Computed values

Task: estimate the r2SCAN+rVV10//rev-vdW-DF2 result for the reaction TiCp2* → Ti(cyclo[CCHCHCHCH])(Cp)* + H* on Si/Ti-terminated Ti5Si3(0001) (remark: the same calculation in rev-vdW-DF2 missed its lab check; run without spin, with rev-vdW-DF2's change with spin added; the program warned about an electronic state).
Answer: activation energy from the adsorbed reactant 0.68 eV

Task: estimate the r2SCAN+rVV10//rev-vdW-DF2 result for the elementary step CHCHNH2* + * → CHCHNH* + H* on Ni2Al3(10-11) with Al termination (remark: the same calculation in rev-vdW-DF2 missed its lab check).
Answer: activation energy from the adsorbed reactant 1.14 eV

Task: estimate the optB88-vdW//rev-vdW-DF2 result for the dissociation of adsorbed Al(CH3)2Cl into adsorbed Al(CH3)2 and adsorbed Cl on the Al-terminated (100) surface of RuAl precovered with 5.6 Cl per nm² (supercell area of 1.07 nm²) (remark: the same calculation in rev-vdW-DF2 missed its lab check on clean surfaces' barriers; the search may have missed a lower arrangement of the layer; only an estimate, as no saddle converged).
Answer: activation energy from the adsorbed reactant 1.04 eV and difference in gas-referenced transition-state energy between the covered and clean surfaces (covered − clean) 0.59 eV

Task: estimate the optB88-vdW//rev-vdW-DF2 result for the dissociation of adsorbed SiH2I2 into adsorbed SiH2I and I on Br-covered, Si-terminated tetragonal MoSi2(112) (6.5 Br nm⁻²) (supercell area of 1.24 nm²) (remark: the same calculation in rev-vdW-DF2 missed its lab check on clean surfaces' barriers; the surface itself rearranges; the layer has a lower arrangement that the search missed; the barrier may be too high, as the path starts above the reactants' lowest state; the layer rearranges into a higher form than its reference, and a lower one may exist).
Answer: activation energy from the adsorbed reactant 2.21 eV